Computed values

r2SCAN with a full core hole run on amorphous In-Ga-O with In:Ga = 1:2, O atom (neighbours Ga at 1.82 Å (which has 4 O), Ga at 1.88 Å (4 O), In at 2.12 Å (5 O)), non-defective cell, melt-quench realization 1, spectrum broadened by 1 eV, photon energies calibrated using the experimental ZnO peak (remark: not checked against measurements; a learned potential made the glass) finished: cross section at the 1st of 2 maxima in the O K-edge NEXAFS spectrum = 1.11 Mb, O K-edge absorption cross section at the 2nd of 2 peaks = 0.95 Mb
r2SCAN with half a core hole run on a-InGaZnO4 (cooling rate 3 K/ps), O atom (of a hydroxyl; neighbours Zn at 2.02 Å (which has 4 O), In at 2.15 Å (6 O), In at 2.46 Å (6 O); H at 0.969 Å; 0.97 Å from the defect) at interstitial H (charge +1; as a hydroxyl; nearest metals Zn at 2.4 Å, In at 2.6 Å, In at 2.7 Å, In at 2.8 Å and In at 2.8 Å), broadened by 1 eV, energy scale aligned to the experimental peak of ZnO (remark: not checked against measurements; a learned potential made the glass) finished: cross section at the 1st of 2 maxima in the O K-edge NEXAFS spectrum = 1.02 Mb, O K-edge absorption cross section at the 2nd of 2 peaks = 0.94 Mb